Calculated properties

When Au on Si's site next to interstitial H in diamond cubic Si [Fd-3m] (in its lowest form at each charge) is calculated with DFT (r2SCAN), the defect relaxation volume in charge state +1 at E_F = E_VBM is 6.5 Å³, the relaxation volume at charge +1, Fermi level at the bottom of the conduction band is 3.6 Å³, the (dE_f/dε_∥)_min over orientations, (001) biaxial strain, tension positive, q = +1, E_F = E_VBM is -177 meV/%, the biaxial strain coefficient of the defect formation energy ((001) plane, tensile positive), highest value over all orientations, charge state +1, Fermi energy at the valence-band edge is 14 meV/%, the minimum ∂E_form/∂ε over orientations, uniaxial tension along [110] with lateral relaxation, charge state +1, Fermi level at E_v is -122 meV/% and the strain coefficient of the formation energy (tension positive) for uniaxial loading along [110] with free lateral relaxation, most positive over orientations, charge +1, Fermi level at E_V is 18 meV/%.
We ran DFT (r2SCAN) on I trapped at a vacancy of Al in IrAl [Pm-3m] (I next to 8 Ir and 6 Al) (remark: the real crystal is probably full of vacancies, unlike this ideal one; rough, from a coarse k-mesh) and found that its defect relaxation volume is 15.8 Å³.
We ran DD-r²SCAN on Si on C's site next to a vacancy of C in 4H-SiC [P63mc] (in its lowest form at each charge) (remark: not checked against measurements) and found that its defect relaxation volume in charge state +2 at E_F = E_VBM is 14.4 Å³, its relaxation volume at charge +2, Fermi level at the bottom of the conduction band is 15.4 Å³, its ∂E^f/∂ε_biax, (001) plane, tensile ε > 0, q = +2, E_F = VBM is -371 meV/%, its minimum ∂E_form/∂ε over orientations, uniaxial tension along [100] with lateral relaxation, charge state +2, Fermi level at E_v is -210 meV/% and its strain coefficient of the formation energy (tension positive) for uniaxial loading along [100] with free lateral relaxation, most positive over orientations, charge +2, Fermi level at E_V is -70 meV/%.
We ran DFT (r2SCAN) on a pair made of a Se-on-P substitution and an In vacancy in zinc-blende indium monophosphide (ground-state configuration in each charge state) and found that its defect relaxation volume in charge state -2 at E_F = E_VBM is -15.7 Å³, its relaxation volume at charge -2, Fermi level at the bottom of the conduction band is -43.1 Å³, its ∂E^f/∂ε_biax, (001) plane, tensile ε > 0, q = -2, E_F = VBM is 61 meV/% and its ∂E_form/∂ε for [110] uniaxial loading with free lateral relaxation, tensile strain positive, charge -2, Fermi energy at the VBM is 30 meV/%.
We ran hybrid DFT (HSE06) on a Re-on-Ga substitution in zinc-blende gallium monophosphide [F-43m] (ground-state configuration in each charge state) (remark: not checked against measurements) and found that its defect relaxation volume in charge state -1 at E_F = E_VBM is -2.1 Å³, its relaxation volume at charge -1, Fermi level at the bottom of the conduction band is 1.1 Å³, its ∂E^f/∂ε_biax, (001) plane, tensile ε > 0, q = -1, E_F = VBM is 13 meV/%, its minimum ∂E_form/∂ε over orientations, uniaxial tension along [110] with lateral relaxation, charge state -1, Fermi level at E_v is -6 meV/% and its strain coefficient of the formation energy (tension positive) for uniaxial loading along [110] with free lateral relaxation, most positive over orientations, charge -1, Fermi level at E_V is 19 meV/%.
When a vanadium-on-Hf substitution in hafnium(IV) silicate [I41/amd] (ground-state configuration in each charge state) is calculated with DFT (r2SCAN) (remark: not checked against measurements), the V_rel (q = 0) is -7.0 Å³.
When P migration by the interstitial mechanism in Pd [Fm-3m] (at the highest saddle for diffusion in three dimensions, P next to 6 Pd) is calculated with DFT (r2SCAN) (remark: run without spin, though r2SCAN would give the crystal moments; rough, from a coarse k-mesh), the defect relaxation volume is 22.2 Å³.
When a pair made of an Al-on-Si substitution and a N-on-O substitution in zircon (ZrSiO4) (ground-state configuration in each charge state) is calculated with DD-r²SCAN (remark: not checked against measurements), the defect relaxation volume in charge state +3 at E_F = E_VBM is 8.0 Å³ and the relaxation volume at charge +3, Fermi level at the bottom of the conduction band is 20.8 Å³.
When a pair made of interstitial O and a Hf vacancy in hafnium disilicide [Cmcm] is calculated with DFT (r2SCAN) (remark: another form may be the real one; another form has nearly the same energy), the relaxation volume in a 216-site supercell is 0.4 Å³, the separation between the defect atom and its nearest Si neighbour is 1.68 Å, the offset of the O atom from the centre of the vacant lattice site is 1.69 Å and the Bader charge on the O point-defect atom is -1.69 e.
When Cl on O's site next to Na on Cu's site in Cu2O [Pn-3m] (in its lowest form at each charge) is calculated with hybrid DFT (HSE06) (remark: not checked against measurements), the defect relaxation volume in charge state +1 at E_F = E_VBM is 27.5 Å³, the relaxation volume at charge +1, Fermi level at the bottom of the conduction band is 31.3 Å³, the (dE_f/dε_∥)_min over orientations, (001) biaxial strain, tension positive, q = +1, E_F = E_VBM is -60 meV/%, the biaxial strain coefficient of the defect formation energy ((001) plane, tensile positive), highest value over all orientations, charge state +1, Fermi energy at the valence-band edge is -58 meV/%, the minimum ∂E_form/∂ε over orientations, uniaxial tension along [110] with lateral relaxation, charge state +1, Fermi level at E_v is -30 meV/% and the strain coefficient of the formation energy (tension positive) for uniaxial loading along [110] with free lateral relaxation, most positive over orientations, charge +1, Fermi level at E_V is -11 meV/%.
We ran DFT-PBEsol on a pair made of a Ca-on-B substitution and a B vacancy in boron nitride [F-43m] (at the energy minimum of the migration path) (remark: not checked against measurements) and found that its defect relaxation volume in charge state -4 at E_F = E_VBM is 19.4 Å³ and its relaxation volume at charge -4, Fermi level at the bottom of the conduction band is 17.6 Å³.
We ran DFT (r2SCAN) on N on O's site next to interstitial H in θ-Al2O3 [C2/m] (in its lowest form at each charge) (remark: the pair may not be bound; not checked against measurements) and found that its defect relaxation volume in charge state -2 at E_F = E_VBM is 10.1 Å³, its relaxation volume at charge -2, Fermi level at the bottom of the conduction band is -4.3 Å³, its ∂E^f/∂ε_biax, (001) plane, tensile ε > 0, q = -2, E_F = VBM is -161 meV/% and its ∂E_form/∂ε for [100] uniaxial loading with free lateral relaxation, tensile strain positive, charge -2, Fermi energy at the VBM is -66 meV/%.